Computed values

compound; symmetry; case; functional; result
Fe₂CrCSn; #123; biaxially strained by +2% in the (001) plane; hybrid DFT (HSE06); calculated bandgap 0.0 eV
PuNTe; #129; ε_biax = +3% in the (001) plane, all other strains zero; PBEsol+SOC; "electronic DOS in a window of about ±0.2 eV centered on the Fermi energy 1.818 states/eV per atom; largest on-site spin moment 3.549 μB; highest atom-resolved orbital moment m_L in absolute value 1.493 μB"